Computed values

SrAu2Cu [R-3m] by DFT (PBEsol) → cell volume per atom 22 Å3/atom
Zr<sub>10</sub>Ga<sub>2</sub>CdIn<sub>3</sub> [Fmm2] by DFT (PBEsol) → formation energy -0.4 eV/atom
Co2Al5 [P63/mmc], Hg substituting for Al (next to 6 Al and 6 Co), 1 in 20 by rev-vdW-DF2 → DOS near E<sub>F</sub> (about ±0.4 eV) 0.354 states/eV per atom
Bi<sub>2</sub>SSeI<sub>2</sub> [Pm], atomically thin sheet, 1 layer by DFT (LDA) (remark: doubtful) → ionisation energy 6.3 eV
CoPdNiSi<sub>6</sub> [P3m1] by DFT (r2SCAN) → cell parameter a 3.826 Å, length of lattice vector c 9.701 Å
Sn<sub>2</sub>HgO<sub>2</sub>Cl<sub>2</sub> [C2/m] by MS1 → cell volume per atom 23 Å3/atom
CsBH4, (001) film, about 14 Å thick (on the ordered crystal's own axes), with Br for the outermost H by TASK → DOS near E<sub>F</sub> (about ±0.2 eV) 0.088 states/eV per atom
Ag3Br2Cl2 [P-1], (110) surface, 9.2 Å film by vdW-DF2 → workfunction 6.5 eV
LaAu<sub>3</sub>Ge [Cm] by DFT (r2SCAN) (remark: doubtful: it includes the strain energy of another functional's geometry) → formation energy -0.6 eV/atom
LaZn<sub>3</sub>In [C2/m], Cd<sub>Zn</sub> center (4-fold site), 1 in 18 by DFT (r2SCAN) → DOS near E<sub>F</sub> (about ±0.4 eV) 0.428 states/eV per atom
Fr4RbBr5 [Immm] by PET-MAD-S 1.6+D3(BJ) (machine-learned potential) (remark: doubtful: it relaxed to a cell whose proportions differ from the given one's by over 8%) → cell volume per atom 48 Å3/atom
SrIrNiSb<sub>2</sub> [P4/nmm] by DFT (PBEsol) → cell volume per atom 21 Å3/atom
FeBi<sub>2</sub>F<sub>8</sub> [C2/m], (110) slab, 11.5 Å film by HISS → calculated E<sub>g</sub> 4.5 eV
Ni<sub>4</sub>Au<sub>2</sub>Sn<sub>7</sub> [C2/m], (100) slab, 13.2 Å film by WC (remark: doubtful: it includes the strain energy of another functional's geometry) → surface energy per unit area 1.1 J/m^2
ordered Hg<sub>0.4</sub>Zn<sub>0.6</sub>Se<sub>0.4</sub>S<sub>0.4</sub>Te<sub>0.2</sub> [Pm] by PET-OMAD-S (machine-learned potential) → formation energy -0.4 eV/atom
ScAg<sub>4</sub> [I4/m], (110) slab, 9.2 Å film by SevenNet-0 (machine-learned potential) → surface energy per unit area 1.1 J/m^2
YRh2Zn3 [P6/mmm], neutral Zn vacancy, 36-atom cell, from the pure elements by r2SCAN+rVV10+SOC (remark: doubtful: it includes the strain energy of another functional's geometry) → formation energy 2.1 eV
NbS<sub>2</sub>Br<sub>2</sub> [C2/m], atomically thin sheet, 3 layers by HSE06+D3 → calculated E<sub>g</sub> 2.5 eV
Sc5AsTe5 [C2/m], (100) surface, 18.1 Å film by hybrid DFT (HSE06) (remark: doubtful: it includes the strain energy of another functional's geometry) → surface energy per unit area 1.0 J/m^2
FeGa<sub>3</sub> [P4<sub>2</sub>/mnm], Mn<sub>Ga</sub> center (3-fold site), 1 in 24 by DFT (LDA) (remark: doubtful: it includes the strain energy of another functional's geometry) → substitution energy E<sub>sub</sub> 2.4 eV
SrRu<sub>2</sub>O<sub>6</sub> [P-31m], Si<sub>O</sub> center, 16.7% Si by DFT (r2SCAN) → cell parameter a 5.590 Å, length of lattice vector c 4.372 Å, ⟨d⟩ from the doped site to its 2 NNs 1.980 Å, volume change per atom -4.183 %
FeCoPt2 [Pmmm], (110) surface, 4.3 Å film by DFT (PBEsol) → total magnetic moment per atom 1.5 μB/atom
RuB [I4<sub>1</sub>md], (110) slab, 9.0 Å film by WC → workfunction 4.1 eV
Zr3AlN [Cmcm], (110) surface, 9.6 Å film by hybrid DFT (HSE06) → workfunction 3.2 eV